Crystal  System  Functional  Remark  Hf 4f7/2 binding energy (referenced to the vacuum level of the adsorbate-free surface, calibrated to one measured line) [eV]
($\bar{1}$11)-oriented monoclinic HfO$_2$ after surface hydroxylation (2.3 × 10¹⁴ terminal and 2.3 × 10¹⁴ bridging OH groups/cm²)  surface Hf atom (bonded to 6 O, and to Cl of the adsorbate; 1.8 Å below the adsorbate-free surface's top heavy atom; one of 2 alike) beside intact adsorbed SiCl4, 0.76 nm⁻² coverage  HSE06 ΔSCF on r2SCAN+rVV10 geometries  its lab check passed, but had no case like this; its calibration, in a metal, may not carry over; at best metastable, as a reacted form is lower; less sure for a transition metal in a compound  21.38